When N on O's site in amorphous Ga-Zn oxide (Ga:Zn = 1:1) (at an O site originally bonded to Ga at 1.85 Å, Ga at 1.89 Å, Zn at 2.12 Å, Zn at 2.25 Å) is calculated with r2SCAN (remark: a learned potential made the glass; not checked against measurements, and a related check on crystals missed; a single hole may be bound too weakly; one site in one model; the holes would rather be in the valence band), the effective correlation energy U is 0.94 eV.
When an isolated slab with 6 metal-atom layers built from bulk ferroelectric Pca21 HfO2 in the (001) orientation (polar axis: c, substitution: O → 2 F, substitutions per face per cell: 1, cell area: 26 Å², face labels: by as-cut polarization) is calculated with r²SCAN+rVV10 (remark: not checked against measurements; the film left that phase as it relaxed, and what it became depends on the search), the excess normal force per unit width per face along the 5.01 Å cell edge (positive in tension) is -1.90 N/m, the excess stress per surface transverse to the 5.01 Å cell edge (positive values tensile) is 2.14 N/m and the absolute in-plane excess shear stress per surface parallel to the 5.01 Å cell edge is 1.01 N/m.
We ran ωB97M-V//r²SCAN+rVV10 on the reaction O-AlEt2* + OH → O-AlEt(OH)* + Et (ligand's substitution by a radical; following O-H* + AlEt3 → O-AlEt2* + C2H6; the grafted Al is bonded to one O and one OH of the surface) on α-cristobalite SiO2(101) terminated by 4.9 non-geminal single silanol groups per nm² (1.63 nm² supercell) (remark: not checked against measurements) and found that its TS energy vs. separated reactants is -2.47 eV, its reverse activation barrier measured from the adsorbed final state is 0.21 eV and its energetic span of the reaction path, desorption included (largest rise from any state to a later one) is 0.33 eV.
We ran harmonic transition-state theory on optB88-vdW//rev-vdW-DF2 on the reaction Ir(CH2CHCHCH2)(Cp)* → Ir(cyclo[CCHCHCHCH])(CH2CHCHCH2)* + H* on Ir(211) precovered with 7.7 NH per nm² (supercell area of 1.82 nm²) (remark: the same calculation in rev-vdW-DF2 missed its lab check on clean surfaces' barriers; may be too fast, as any rise to the separated fragments isn't counted) and found that its base-10 logarithm of the forward reaction rate constant in s⁻¹ at 200 °C is 0.8, its base-10 logarithm of the forward reaction rate constant in s⁻¹ at 300 °C is 2.9 and its base-10 logarithm of the forward reaction rate constant in s⁻¹ at 400 °C is 4.4.
When vacancy-mediated antimony diffusion in ZrN (Fm-3m, cubic) (on the N sublattice, in a pair with one N vacancy) is calculated with optB86b-vdW on r²SCAN geometries (remark: not checked against measurements; activation energies built on it missed their lab check), the barrier to long-range 3D migration is 3.18 eV and the energy of the highest solute–vacancy exchange transition state above the lowest-energy solute–vacancy pair is 2.72 eV.
When gaseous Ir(OOH)Cl2 is calculated with r²SCAN-D4//ωB97X-D3(BJ) (remark: a ground state's spin is unsure; strong spin-orbit coupling is left out), the ΔE(triplet → singlet) is -10.3 kJ/mol.
When antipolar orthorhombic (Pbca) HfO2 with La on 6.25% of the cation sites and compensating vacancies on 1.56% of the O sites (clamped to the polar phase's (111) plane at -3% biaxial strain, in its own lowest orientation, one quasi-random Hf30La2O63 cell) is calculated with HSE06 on r²SCAN+rVV10 geometries (remark: not checked against measurements), the calculated band gap E_g (counting any defect levels) is 4.9 eV.
We ran r²SCAN+rVV10 on MeOH adsorbed on hydroxylated MgO(111), with 13.1 bridging OH per nm² (molecularly adsorbed at 1.09 per nm²) and found that its net atoms-in-molecules (Bader) charge on the adsorbate is -0.05 e and its vacuum energy level shift on adsorption is 0.57 eV.
We ran harmonic transition-state theory on RPBE//rev-vdW-DF2 on the reaction AlH(CH3)2Cl* + Cu* → AlH(CH3)Cl* + Cu(CH3)* on Al/Cu-terminated θ-CuAl2(101) (remark: the saddle is only one stage's, and another may be higher; the barrier may be far too high, as the path may not begin at the reactant's lowest pose; DFT didn't follow the whole path) and found that its lg(k_rev/s⁻¹) at 300 °C, site-normalised, unit coverages is 7.7.
When Si_S in B1 PbS is calculated with r²SCAN+rVV10 (remark: this charge state isn't settled), the m_loc(Si), q = -1, PAW-sphere projection is 0.10 μB.
When an O atom (neighbours Zn at 1.95 Å (which has 5 O), In at 2.10 Å (6 O), In at 2.20 Å (5 O), In at 2.36 Å (6 O); 2.47 Å from the defect) at interstitial H (charge -1; as H on metal; nearest metals Zn at 2.0 Å, In at 2.0 Å, Zn at 2.0 Å, Zn at 2.3 Å and Zn at 3.1 Å) in amorphous In-Zn-O with In:Zn = 2:1 is calculated with r²SCAN ΔSCF (remark: not checked against measurements; a learned potential made the glass; it may ionize in a larger cell; usually not the lowest form at this charge; without the cell's charged background, about 0.2 eV higher per unit of positive charge), the O 1s XPS binding energy shift vs. the mean over O atoms in the defect-free film is -0.51 eV.
We ran HSE06 on tetragonal Hf0.25Zr0.75O2:Ti (P42/nmc, Ti at 3.12% of cations) (zero stress, one Zr24Hf7TiO64 special quasirandom structure (SQS)) (remark: not checked against measurements) and found that its shortest pseudocubic lattice parameter is 5.066 Å, its pseudocubic lattice parameter b_pc, with a_pc ≤ b_pc ≤ c_pc is 5.066 Å and its pseudocubic long-axis length is 5.199 Å.
When the reaction Si-O + CH3OH → Si-OCH3 + H-O of one molecule with one Si-O bond in glassy HfSiO4 (at one 1.62 Å bond picked for a low transition state, with the attacked Si bonded to 4 O, and the leaving O to 1 Si and 2 Hf at angles of 93° and 171° to the bond, at the transition state) is calculated with r²SCAN+rVV10 (remark: a learned potential made the glass; other bonds change too; the highest of 2 saddles; the attacked bond doesn't fully break; a higher saddle may lie on the way), the Bader charge on the attacked Si atom is 3.24 e, the AIM charge on the departing oxygen atom is -1.47 e, the net atomic charge of the molecule's O from Bader analysis is -1.23 e and the QTAIM charge of the transferred H atom is 0.66 e.
We ran HSE06 on the Vac_Si-Ga_Si associate in Si (lowest-energy configuration for each charge state) and found that its CTL (+1/0) referenced to the valence band edge, cell volume changed hydrostatically by -1.5% is 0.226 eV, its CTL (+1/0) referenced to the valence band edge, cell volume changed hydrostatically by +1.5% is 0.312 eV, its charge transition level ε(+1/0) relative to the VBM at +2% biaxial strain in the (001) plane, most favorable defect orientation is 0.113 eV, its thermodynamic transition level (+1/0) relative to the valence band maximum, uniaxial stress along [110] giving -1% strain, energetically preferred orientation is 0.095 eV and its thermodynamic transition level (+1/0) relative to the valence band maximum, uniaxial stress along [110] giving +1% strain, energetically preferred orientation is 0.207 eV.
We ran ωB97M-V//ωB97X-D3(BJ) on the gas-phase reaction Ru(C2H5)Cp(CO)2 + HOSiH2OSiH2OH → Ru(OSiH2OSiH2OH)Cp(CO)2 + C2H6 (path: proton relay through the neighboring OH; second reactant: a molecular model of a pair of neighbouring silanols; surface modeled: silica) (remark: not checked against measurements; DFT didn't confirm the whole path; the direct proton transfer may be lower) and found that its 298 K enthalpy of the transition structure for elementary step 1 of 2 on the singlet PES relative to infinitely separated reactants is 111.2 kJ/mol.
When an S atom (bonded to 3 O and C) of intact adsorbed MeSO3H on bare W(110) (coverage 0.88 per nm²) is calculated with RPBE ΔSCF on r²SCAN+rVV10 geometries (remark: its lab check passed, but had no case like this; at best metastable, as a reacted form is lower), the BE(S 2p3/2) relative to the Fermi edge with single-line experimental calibration is 168.57 eV.
We ran LC-ωPBE-D3(BJ)/SMD//B3LYP-D4 on the aqueous cleavage of the Si-H bond of Si(SiH3)3-H (a cluster model of silicon) by OH⁻ (1 further explicit water, etchant at 1 mol/L, associative path) (remark: this method missed its lab check; with so few waters the barrier may be far off) and found that its free energy of activation ΔG_act (25 °C, max. rise from reactants or any prior minimum) is 57.8 kJ/mol and its per-bond log10 TST rate (rate in s⁻¹) for 1 M etchant at T = 25 °C is 2.7.
We ran transition-state theory on RPBE//r²SCAN+rVV10 on the reaction N-Ta(NtBu)(NEt2)2* + NH2 → N-Ta(NtBu)(NEt2)(NEtCHMe)* + NH3 (hydrogen abstraction by a radical; following N-H* + Ta(NtBu)(NEt2)3 → N-Ta(NtBu)(NEt2)2* + HNEt2; the grafted Ta is bonded to one N of the surface) on θ-TaN(0001) terminated by a full layer of NH at the sites of the next N layer (0.89 nm² supercell) (remark: not checked against measurements; a structure isn't fully relaxed; its electronic state is in doubt) and found that its log10 of the gas-surface reaction rate in s⁻¹ per free site at a reactant gas pressure of 1 Torr and 400 °C is 3.5.
When an O atom (bonded to 2 In and 2 Ga; 2.80 Å from the defect) at an O vacancy holding one H (charge +1; as H on metal; the missing O was bonded to 2 Ga; nearest metals Ga at 1.8 Å, Ga at 2.0 Å, Ga at 2.7 Å, In at 3.3 Å and In at 3.6 Å) in amorphous In-Ga-O with In:Ga = 1:2 is calculated with HSE06 on r²SCAN geometries (remark: such values missed their lab check; a learned potential made the glass), the C_Q (e²qQ/h) of ¹⁷O is -3.29 MHz.
We ran r²SCAN+rVV10 on a lone Ti ad-atom on Ag(100) (remark: this method missed its lab check on barriers) and found that its hopping barrier along the easiest diffusion direction is 0.559 eV and its E_a for exchange with a surface atom is 0.566 eV.
When O_i in amorphous InGaZnO4 with a low mass density of 5.53 g/cm³ (at a site where it rests at charge 0 as a peroxide ion, with O bonded to Zn at 2.00 Å, In at 2.16 Å, and O bonded to Zn at 2.06 Å, Zn at 2.11 Å, In at 2.28 Å, Fermi level at the conduction band minimum, against ½O2) is calculated with DD-PBE0 (remark: a learned potential made the glass; not checked against measurements, and a related check on crystals missed; one site in one model), the E^f (q = 0) is 0.74 eV.
We ran LDA on anatase TiO2 with 3 Ti replaced by B plus 1 B interstitial per 16 f.u. (energetically most favorable arrangement found, stress-free cell (P1), referred to ideal anatase axes with a ≤ b, mechanically clamped single-domain response at 0 K) (remark: the same calculation in r2SCAN+rVV10 missed its lab check) and found that its dielectric constant along a between fields of ±1 MV/cm is 31.4, its induced dipole moment per unit volume along a at 1 MV/cm (stiffer bias polarity) is 2.67 μC/cm², its volumetric energy density on charging to 1 MV cm⁻¹ in the dielectrically stiffer sense along a is 1.33 J/cm³, its induced polarization P_ind (1 MV/cm, E ∥ a, softer sense) is 2.72 μC/cm² and its stored energy density ∫E dP from 0 to 1 MV/cm along a, in the softer sense is 1.36 J/cm³.
When an O atom (bonded to 2 Si at 1.62 to 1.66 Å with an angle of 137°; 3.0 Å from the defect's centre; 0.8 Å into the amorphous SiO2 from the Si0.75Ge0.25/SiO2 interface at the channel's lower face) at a Si dangling bond (backed by two Ge and one O) with added OH (charge 0; 0.4 Å into the amorphous SiO2 from the Si0.75Ge0.25/SiO2 interface at the channel's lower face) in a stack of HfO2 with an interfacial layer of SiO2 on Si0.75Ge0.25(001) strained to match silicon is calculated with r²SCAN ΔSCF on HSE06 geometries (remark: atoms' shifts narrowly missed their lab check; one small model of the interface; the alloy is an ordered stand-in), the defect-induced shift in the O 1s binding energy of the same atom is 0.23 eV.
When Nb on Zr's site in monoclinic ZrO2 (P21/c) (charge 0, spin 1/2, about C1 symmetry, nucleus: O with 1 Nb at 2.00 Å and 2 Zr at 2.10 to 2.15 Å, 2.0 Å from the atom with the most spin) is calculated with r²SCAN on HSE06 geometries (remark: the sign means little, as η is near 1), the ¹⁷O NQCC is 1.52 MHz.
We ran rev-vdW-DF2 on the reaction Si2H6* → 2 SiH3* on Rh(211) precovered with 1.7 hfac per nm² (1.78 nm² cell, hfac: hexafluoroacetylacetonate) (remark: not checked against measurements; an adsorbed state may be short-lived; only a state on top of the layer, and a chemisorbed one may have been missed; it may split as it lands; the layer has a lower arrangement that the search missed; the search may have missed a lower arrangement of the layer) and found that its reaction energy at infinite separation of the adsorbed species is -4.65 eV.
When an O atom (bonded to 3 In at 2.02 to 2.22 Å) in amorphous In-Ga-O with In:Ga = 1:1 (pristine, quenched model 5) is calculated with LAK on r²SCAN geometries (remark: such values missed their lab check; a learned potential made the glass), the C_Q (e²qQ/h) of ¹⁷O is 3.03 MHz.
When Os_Cd in CdTe (total magnetic moment 2 μB for q = 0 and 3 μB for q = -1) is calculated with HSE06 (remark: the spin is unsure; a lower electronic state was found; from an extrapolated curve; such barriers missed their lab check, and real ones can be far lower), the hole capture barrier E_b (classical, CCD, initial charge state q = -1) is 1.58 eV.
We ran r²SCAN+rVV10 on a wurtzite Al0.86B0.14N(0001) film sandwiched between two Mo(111) electrodes under short-circuit boundary conditions (8 cation planes thick, ordered alloy with zigzag chains of the rarer cation, bcc Mo strained to fit the film, abrupt single-domain model, planes counted from the interface that the polarization points away from) (remark: not checked against measurements) and found that its Fermi-level density of states of cation layer 1 is 0.0060 per eV per cation, its Fermi-level density of states of cation layer 2 is 0.00056 per eV per cation, its Fermi-level density of states of cation layer 3 is 6.9e-05 per eV per cation, its Fermi-level density of states of cation layer 4 is 1.5e-05 per eV per cation, its Fermi-level density of states of cation layer 5 is 8.3e-05 per eV per cation and its Fermi-level density of states of cation layer 6 is 0.00050 per eV per cation.
When Mg_Si in zinc-blende SiC (total magnetic moment 2 μB for q = 0 and 1 μB for q = -1) is calculated with HSE06 + one-dimensional multiphonon theory (remark: from an extrapolated curve; other routes probably dominate; such values missed their lab check badly, and real capture can be far faster), the σ_p (direct multiphonon, 150 K, q = -1) is 9.4e-15 cm², the σ_p (direct multiphonon, 450 K, q = -1) is 5.1e-15 cm², the direct multiphonon rate coefficient for hole capture at T = 300 K into the defect with initial charge q = -1 is 5e-08 cm³/s and the activation energy of the hole capture cross section near 300 K for charge state -1 is -0.01 eV.
When a Cl atom (bonded to In of the surface) of reacted Cl2 (split into Cl (on In) and Cl (on As)) on clean (110)-oriented In0.5Ga0.5As surface (surface concentration Γ = 0.69 nm⁻²) is calculated with PBEsol ΔSCF on r²SCAN+rVV10 geometries (remark: not checked against measurements; the alloy is an ordered stand-in; other products may be lower), the Cl 2p3/2 core-level shift with respect to Cl bound to another Cl in gaseous Cl2 is -5.39 eV.
We ran DD-PBE0 on HSE06 geometries on the Ta_Hf-Sc_Hf associate in ordered Hf0.5Zr0.5O2 (Pc, monoclinic) (polar orthorhombic phase, Hf and Zr in alternate (001) planes, charge -1, spin 1/2, about C1 symmetry, nucleus: Hf with 7 O at 2.04 to 2.27 Å, 3.79 Å from the atom with the most spin) (remark: hardly checked against measurements for such a metal; the isotropic part lacks core polarization) and found that its A_iso(¹⁷⁷Hf) is 2.22 MHz and its ¹⁷⁷Hf anisotropic hyperfine parameter b (A∥ = a + 2b) is 0.36 MHz.
We ran HSE06//r²SCAN+rVV10 on the removal of one surface atom as Si(g) on clean Si0.5Ge0.5(100)-p(2×2) with asymmetric dimers after uptake of 9.8 O/nm² (1.23 nm² supercell) (remark: not checked against measurements; a rebuilt layer, which a real surface needn't reach; an upper bound; one random arrangement of the alloy) and found that its ΔE_rem (minimum over sites found, any ligands supplied by the surface) is 5.40 eV.